Computed values

PBE predicts that a 2D slab of Ga₆Te₃Se₂S (biaxial in-plane strain ε = +2%) (remark: doubtful) has an electron affinity of 4.3 eV. HSE06@PBE gives a 2D slab of Sn₂GeMgO₄ (ε = +1.6% along the shortest lattice translation, zero transverse strain) (remark: doubtful) an electron affinity of 1.9 eV.